Calculations on the reaction Al-O + H2 → Al-H + H-O of one molecule with one Al-O bond in non-crystalline HfAl2O5 (at a typical 1.82 Å bond making Al–O–Al angles of 98° and 132°, target Al bonded to 5 O, leaving O to 3 Al) with r²SCAN+rVV10 (remark: this method missed its lab check on reaction energies; a learned potential made the glass; other bonds change too; the search is unsure in glasses with a metal; the attacked bond doesn't fully break) yield a reaction free energy ΔG (T = 25 °C, p = 1 bar for each gas) of 2.12 eV, a reaction free energy ΔG (T = 400 °C, p = 1 bar for each gas) of 2.64 eV and a reaction free energy ΔG (T = 900 °C, p = 1 bar for each gas) of 3.33 eV.